First-principles data

PBEsol run on Ag2PtCu2Al3 (Cmm2) finished: volume per atom = 14.5 Å3/atom
PBEsol run on CaTi2Ir2 (I4/mmm) finished: volume per atom = 19.0 Å3/atom
PBEsol run on Sr2AsBr (R-3m), (0001)-plane biaxial strain: +1.2% finished: volume per atom = 32.3 Å3/atom
PBEsol run on mercury zinc sulfide (Hg2Zn3S5) (R3m), [11-20] axis strained uniaxially by +2% finished: volume per atom = 21.7 Å3/atom
MACE-MPA-0 (machine-learned potential) run on barium copper hafnium selenide (Ba2Cu2HfSe5) (C2/m) finished: volume per atom = 25.8 Å3/atom
PET-OMAD-S (machine-learned potential) run on Ge3C (P-4m2) finished: volume per atom = 16.8 Å3/atom
SevenNet-0+D3(BJ) (machine-learned potential) run on gallium bismuth chloride (GaBiCl6) (P312) finished: volume per atom = 28.1 Å3/atom
PBEsol run on FeYB2O6 (R-3) (remark: not the ground state) finished: volume per atom = 10.3 Å3/atom